a free-standing (111) film of 6 cation layers cut from monoclinic (P21/c) Hf0.5Zr0.5O2, Hf and Zr in alternate planes, bare, doped with 1 Ge for Hf per 49 Å² cell, dopants in the middle layers
functional: PBEsol on r2SCAN+rVV10 geometries
remark: not checked against measurements
solution energy (taking up rutile GeO2 and giving off monoclinic HfO2): 1.031 eV per Ge
magnitude of the change on doping in the vacuum-level step: 0.19 eV